LiCaPO4 in I-4 / r2SCAN+rVV10 / formation energy per atom -2.93 eV per atom
LaIr3 in #166 / DFT (r2SCAN) / average volume per atom 18.5 Å³ per atom
GaAs:Mg (N_Mg = 10^16.6 cm⁻³, T_growth = 700 °C, anion share = 0.5) / VASP (PBEsol with hybrid band edges) / base-10 logarithm of the hole concentration per cm³ 16.59 / acceptor depth 0.0203 eV / compensating charge density (log10 of the value in cm⁻³) 13.08 / base-10 logarithm of the equilibrium solubility in cm⁻³ 18.31 / μ − μ_sat -0.653 eV
La3BiO4I4 in #25 / DFT (r2SCAN) / D_calc 6.10 g cm⁻³ / signed distance to the hull of all other phases (positive above) 6 meV/atom / crystal binding energy relative to isolated atoms 5.09 eV per atom